Simulation summary

Compound	Symmetry	System	Method	Remark	Result
lead silicide Pb₇Si	P4̄3m	-	rSCAN	-	volume per atom 39 Å³/atom
Y₃Co₂Zn intermetallic	P4/mmm	-	DFT (LDA)	doubtful	volume per atom 18 Å³/atom
TiZrMoIr	F-43m	-	rMS-RPBEl	-	DOS near E_F (about ±0.2 eV) 0.820 states/eV per atom; average band velocity magnitude at E_F 3.731 10⁵ m/s
silver indium gallium sulfide Ag₃InGa₂S₆	C2/m	-	r2SCAN+D3(BJ)-ATM	doubtful	directionally averaged hole effective mass (harmonic mean) 0.613 mₑ
sodium calcium lutetium hydride NaCaLuH₆	P6̄	at 10 GPa	PET-OMat-S (machine-learned potential)	-	lowest optical phonon frequency at Γ (imaginary shown as negative) 88.97 cm-1
TiPdCuGa intermetallic	F4̄3m	-	r2SCAN+SOC	-	DOS near E_F (about ±0.2 eV) 0.431 states/eV per atom
barium lithium silver antimonide Ba₄Li₃AgSb₄	Imm2	-	PET-OMat-S+D3(BJ) (machine-learned potential)	-	arithmetic mean of the Voigt and Reuss shear moduli 24.56 GPa; VRH-averaged elastic modulus E 59.40 GPa; Poisson's ratio from the Hill-averaged bulk and shear moduli 0.209; longitudinal sound velocity v_l (polycrystalline) 3.567 km s⁻¹; aggregate shear-wave velocity V_S 2.163 km s⁻¹; Debye temperature from elastic wave velocities 227.3 K
Sr4SeS2Te	Pmmm	-	DFT-PBEsol	-	volume per atom 30 Å³/atom